When CHCHCHCCHC* + O* -> CCHCHCCHC* + OH* on Rh (111) is calculated with r2SCAN+rVV10//rev-vdW-DF2 (remark: the same calculation in rev-vdW-DF2 missed its lab check; the slab's lower magnetic state isn't used), the ETS − EIS, with the reactants adsorbed separately as the initial state is 1.43 eV.

We ran rev-vdW-DF2 on the reaction N2H4* + Br* → NH2NH* + HBr* on the N/Ti-terminated TiN(100) surface (remark: this method missed its lab check; freeing the products takes more than this barrier; a lower minimum lies just before the saddle; only an estimate, as no saddle converged; a reactant or product has no intact minimum) and found that its ETS − EIS, with the reactants adsorbed separately as the initial state is 1.51 eV.

When protonation of adsorbed acac by H2O* to form Hacac* and OH* on Ru(0001) (Hacac: acetylacetone (enol), acac: acetylacetonate) is calculated with r2SCAN+rVV10//rev-vdW-DF2 (remark: the same calculation in rev-vdW-DF2 missed its lab check), the ETS − EIS, with the reactants adsorbed separately as the initial state is 0.17 eV.

We ran r2SCAN+rVV10//rev-vdW-DF2 on the reaction H2O* + I* → HI* + OH* on the Al/Sc-terminated Al3Sc(111) surface (remark: the same calculation in rev-vdW-DF2 missed its lab check) and found that its ETS − EIS, with the reactants adsorbed separately as the initial state is 1.02 eV.

We ran optB88-vdW//rev-vdW-DF2 on the reaction PhMe* + O* → cyclo[C(CH2)CHCHCHCHCH]* + OH* on Mo(110) (remark: the same calculation in rev-vdW-DF2 missed its lab check) and found that its ETS − EIS, with the reactants adsorbed separately as the initial state is 1.25 eV.

When C2H5* + O* -> C2H4* + OH* on Ir (211) is calculated with rev-vdW-DF2 (remark: this method missed its lab check), the ETS − EIS, with the reactants adsorbed separately as the initial state is 1.43 eV.

We ran r2SCAN+rVV10//rev-vdW-DF2 on CH2NC(CH3)NC* + O* -> CHNC(CH3)NC* + OH* on Ni (111) (remark: the same calculation in rev-vdW-DF2 missed its lab check) and found that its ETS − EIS, with the reactants adsorbed separately as the initial state is 1.00 eV.

When the reaction Ti(CH3CH(CH3)O)2* + H* → Ti(CH3CH(CH3)O)* + CH3CH(CH3)OH* on Si-terminated C54-TiSi2(111) is calculated with RPBE//rev-vdW-DF2 (remark: the saddle is only one stage's, and another may be higher; DFT didn't follow the whole path), the ETS − EIS, with the reactants adsorbed separately as the initial state is 1.10 eV.

We ran optB88-vdW//rev-vdW-DF2 on HF(a) + O(a) → OH(a) + F(a) on W(110) (remark: the same calculation in rev-vdW-DF2 missed its lab check) and found that its ETS − EIS, with the reactants adsorbed separately as the initial state is 0.00 eV.

We ran optB88-vdW//rev-vdW-DF2 on the TiI4* + AlI2* ⟶ AlI3* + TiI3* step at the Al-terminated γ-TiAl (110) slab (remark: the same calculation in rev-vdW-DF2 missed its lab check; an adsorbed state has a lower form, perhaps behind a barrier; the path may rise further; a lower minimum lies just before the saddle; only an estimate, as no saddle converged; a reactant or product has no intact minimum; further bonds break past the saddle; the top lies below the separated reactants or products) and found that its ETS − EIS, with the reactants adsorbed separately as the initial state is -0.02 eV.

When the surface reaction TiCl4_ads + Al_ads → TiCl3_ads + AlCl_ads on Al-terminated Al3Ti(110) is calculated with r2SCAN+rVV10//rev-vdW-DF2 (remark: the same calculation in rev-vdW-DF2 missed its lab check), the ETS − EIS, with the reactants adsorbed separately as the initial state is 0.77 eV.

When the reaction RhH(PF3)4* + H* → Rh(PF3)4* + H2* on the Al/Rh-terminated RhAl(110) surface is calculated with rev-vdW-DF2 (remark: this method missed its lab check; the barrier may be too low, as DFT didn't follow the whole path), the ETS − EIS, with the reactants adsorbed separately as the initial state is 0.71 eV.